DFT results

gas-phase reaction AlH2(iPr-amd) → AlH2(CH3) + CH3CH(CH3)NC(CH3)NCHCH3, iPr-amd: N,N'-diisopropylacetamidinate
functional: ωB97M-V//PBE0-D3(BJ)
remark: this method missed its lab check
enthalpy change for the reaction at 298 K: 270.8 kJ/mol

TaMoN (P4/nmm, tetragonal), r2SCAN structure
functional: LAK
remark: the lattice has imaginary phonons at 295 K in one or more functionals
ρλ along the a axis at constant λ: 9.43 ×10⁻¹⁶ Ω m²
c-axis ρ₀λ figure of merit in the constant-mean-free-path approximation: 88.7 ×10⁻¹⁶ Ω m²
product of bulk resistivity and electron mean free path ρ0λ (constant λ, conductivity averaged over directions): 13.4 ×10⁻¹⁶ Ω m²